Simulation summary

Within DFT-PBE, Sn2SiGeO8 in I-4 is found to have a density of 6.159 g/cm³, a mean distance to the nearest neighbour of 1.798 Å, a lattice constant a of 4.791 Å, a lattice constant c of 10.95 Å, a mean distance from Ge to its 4 nearest neighbours of 1.794 Å and a mean distance from Si to its 4 nearest neighbours of 1.678 Å.
Nb3Co8Al in #12 was studied in DFT-PBE, where its density equals 8.745 g/cm³, its mean distance to the nearest neighbour equals 2.481 Å, its lattice constant a equals 8.817 Å, its lattice constant b equals 5.333 Å, its lattice constant c equals 6.801 Å and its β of the conventional cell equals 112.7 °.
In2AlGaP2As2 in Fmm2 was studied in DFT-PBEsol, where its density equals 4.661 g/cm³, its mean distance to the nearest neighbour equals 2.449 Å, its lattice constant a equals 8.114 Å, its lattice constant b equals 8.165 Å, its lattice constant c equals 11.57 Å and its mean distance from Ga to its 4 nearest neighbours equals 2.428 Å.
Within DFT-PBE, Hf4Te3SO20 in #6 is found to have a density of 4.819 g/cm³, a mean distance to the nearest neighbour of 1.797 Å, a lattice constant a of 7.134 Å, a lattice constant b of 5.807 Å, a lattice constant c of 12.06 Å and a β of the conventional cell of 92.17 °.
Within DFT-PBE, InGaB2Sb4 in #8 is found to have a density of 5.745 g/cm³, a mean distance to the nearest neighbour of 2.432 Å, a lattice constant a of 15.02 Å, a lattice constant b of 4.077 Å, a lattice constant c of 7.261 Å and a β of the conventional cell of 115.7 °.
Within PBE+D3(BJ), MgZn2Si3N6 in #8 is found to have a density of 4.230 g/cm³, a mean distance to the nearest neighbour of 1.779 Å, a lattice constant a of 5.292 Å, a lattice constant b of 9.164 Å, a lattice constant c of 5.525 Å and a β of the conventional cell of 108.6 °.
Within DFT-PBEsol, MgCd3SSeTe2 in #25 is found to have a density of 5.091 g/cm³, a mean distance to the nearest neighbour of 2.625 Å, a lattice constant a of 4.397 Å, a lattice constant b of 8.781 Å, a lattice constant c of 6.147 Å and a mean distance from Cd to its 4 nearest neighbours of 2.705 Å.
Within DFT-PBE, Ag4Pb2HfSnSe8 in #5 is found to have a density of 5.926 g/cm³, a mean distance to the nearest neighbour of 2.647 Å, a lattice constant a of 8.822 Å, a lattice constant b of 12.78 Å, a lattice constant c of 8.823 Å and a β of the conventional cell of 90.02 °.
ScInGe2O7 in C2 was studied in DFT-PBE, where its density equals 4.786 g/cm³, its mean distance to the nearest neighbour equals 1.833 Å, its lattice constant a equals 6.722 Å, its lattice constant b equals 8.869 Å, its lattice constant c equals 4.982 Å and its β of the conventional cell equals 103.0 °.
MgCdZnS3 in #36 was studied in DFT-PBE, where its density equals 3.580 g/cm³, its mean distance to the nearest neighbour equals 2.429 Å, its lattice constant a equals 4.019 Å, its lattice constant b equals 21.08 Å, its lattice constant c equals 6.532 Å and its mean distance from S to its 4 nearest neighbours equals 2.468 Å.
Within DFT-PBE, AlIn5P5As in P1 is found to have a density of 4.446 g/cm³, a mean distance to the nearest neighbour of 2.503 Å, a lattice constant a of 7.227 Å, a lattice constant b of 7.227 Å, a lattice constant c of 8.018 Å and a mean distance from In to its 4 nearest neighbours of 2.590 Å.
ordered Sn0.25Si0.25Ge0.5 in #115 was studied in DFT-PBEsol, where its density equals 4.924 g/cm³, its mean distance to the nearest neighbour equals 2.481 Å, its mean distance from Si to its 4 nearest neighbours equals 2.439 Å and its mean distance from Sn to its 4 nearest neighbours equals 2.605 Å.
Within DFT-PBEsol, SrCa3Pb2Ti2O12 in #81 is found to have a density of 5.996 g/cm³, a mean distance to the nearest neighbour of 2.066 Å, a lattice constant a of 5.568 Å, a lattice constant c of 8.129 Å, a mean distance from Sr to its 8 nearest neighbours of 2.666 Å and a mean distance from Ca to its 8 nearest neighbours of 2.615 Å.
Within DFT-PBE, 4H-Si is found to have a density of 2.284 g/cm³, a mean distance to the nearest neighbour of 2.364 Å, a lattice constant a of 3.858 Å, a lattice constant c of 12.67 Å and a mean distance from Si to its 4 nearest neighbours of 2.367 Å. In the lab, it shows a = 3.84, c = 12.59 Å (4H, single crystal, X-ray diffraction). In the lab, Si (Fd-3m) shows a density of 2.3 g/cm³ (bulk).
Cu3In2GaS3Se3 in #157 was studied in DFT-PBEsol, where its density equals 5.234 g/cm³, its mean distance to the nearest neighbour equals 2.353 Å, its lattice constant a equals 6.839 Å, its lattice constant c equals 6.446 Å, its mean distance from In to its 4 nearest neighbours equals 2.576 Å and its mean distance from Ga to its 4 nearest neighbours equals 2.369 Å.
Ti2NbSnS8 in #2 was studied in PBE+D3(BJ), where its density equals 3.971 g/cm³, its mean distance to the nearest neighbour equals 2.448 Å, its lattice constant a equals 6.575 Å, its lattice constant b equals 6.578 Å, its lattice constant c equals 6.966 Å and its mean distance from Sn to its 6 nearest neighbours equals 2.556 Å.
Hf4C3N in Pm-3m was studied in DFT-PBE, where its density equals 12.87 g/cm³, its mean distance to the nearest neighbour equals 2.310 Å, its lattice constant a equals 4.619 Å, its mean distance from N to its 6 nearest neighbours equals 2.310 Å and its mean distance from C to its 6 nearest neighbours equals 2.310 Å.
LiAgTa2O6 in #155 was studied in DFT-PBEsol, where its density equals 8.350 g/cm³, its mean distance to the nearest neighbour equals 2.026 Å, its lattice constant a equals 5.349 Å, its lattice constant c equals 13.79 Å, its mean distance from Ag to its 3 nearest neighbours equals 2.276 Å and its mean distance from Li to its 3 nearest neighbours equals 2.084 Å.
Within DFT-PBEsol, InAl4GaN6 in #1 is found to have a density of 4.591 g/cm³, a mean distance to the nearest neighbour of 1.914 Å, a lattice constant a of 5.528 Å, a lattice constant b of 5.530 Å, a lattice constant c of 6.047 Å and a mean distance from Ga to its 4 nearest neighbours of 1.970 Å.
KNa5Sb2O8 in P2 was studied in DFT-PBEsol, where its density equals 4.212 g/cm³, its mean distance to the nearest neighbour equals 2.137 Å, its lattice constant a equals 5.490 Å, its lattice constant b equals 6.721 Å, its lattice constant c equals 6.007 Å and its β of the conventional cell equals 110.8 °.
Within DFT-PBEsol, L10 NiPd is found to have a density of 10.88 g/cm³, a mean distance to the nearest neighbour of 2.589 Å, a mean distance from Ni to its 12 nearest neighbours of 2.614 Å and a mean distance from Pd to its 12 nearest neighbours of 2.614 Å.
Within DFT-PBE, LaY3Al8 in #115 is found to have a density of 4.113 g/cm³, a mean distance to the nearest neighbour of 2.942 Å, a lattice constant a of 5.616 Å, a lattice constant c of 7.954 Å, a mean distance from Y to its 16 nearest neighbours of 3.325 Å and a mean distance from La to its 16 nearest neighbours of 3.349 Å.
Within DFT-PBEsol, Li2S3 in Cmc21 is found to have a density of 2.008 g/cm³, a mean distance to the nearest neighbour of 2.262 Å, a lattice constant a of 6.562 Å, a lattice constant b of 7.874 Å, a lattice constant c of 7.047 Å and a mean distance from Li to its 8 nearest neighbours of 2.830 Å.
PdPt2Au2Ag in #38 was studied in DFT-PBEsol, where its density equals 17.47 g/cm³, its mean distance to the nearest neighbour equals 2.773 Å, its lattice constant a equals 4.718 Å, its lattice constant b equals 2.776 Å, its lattice constant c equals 14.49 Å and its mean distance from Pt to its 12 nearest neighbours equals 2.819 Å.